DFT results

HSE06+D3(BJ) predicts that a 2D form of Au1 F2 (Cmce) (thickness of 4 layers) has a calculated band gap of 0.0 eV.

optB88-vdW gives ordered Mg₀.₅Cd₀.₅Te (Pmn2₁) a calculated band gap of 1.4 eV.

hybrid DFT (HSE06) predicts that the (001) surface of Al1 Pt6 Y2 (C2/m) (film thickness 18.0 Å) has a calculated band gap of 0.0 eV.

DFT (r2SCAN) gives the (010) surface of CsI2Br (Pnma) (13.1 Å film) a calculated band gap of 2.2 eV.

HSEsol gives Bi4 Ge1 Sn1 Te8 (P2/m) a calculated band gap of 0.8 eV.

hybrid DFT (HSE06) gives the (100) surface of Au8 Cr1 (I4/mmm) (film thickness 8.6 Å) a calculated band gap of 0.0 eV.

HSE03 gives Sn1 Ti2 V1 (P4/mmm) a calculated band gap of 0.0 eV.

PBEsol+DMFT predicts that the (101) surface of Ge1 Mn2 Se4 (I-42m) (film thickness 10.1 Å) (remark: not the ground state) has a calculated band gap of 2.3 eV.

DFT (r2SCAN) predicts that the (110) surface of Hf1 Mn2 Nb1 (Fm-3m) (film thickness 8.7 Å) has a calculated band gap of 0.0 eV.

hybrid DFT (HSE06) gives a film with its surfaces parallel to the (0001) planes of La2 P1 Pd6 (approximately 11 Å thick, indexed in the ordered unit cell, with Pt on the outermost Pd sites) a calculated band gap of 0.0 eV.

PBEsol+DMFT predicts that Co1 Fe1 Pt2 (Cm) has a calculated band gap of 0.0 eV.

HISS predicts that the (100) surface of Y5SnSe4 (I4/m) (13.7 Å film) has a calculated band gap of 0.0 eV.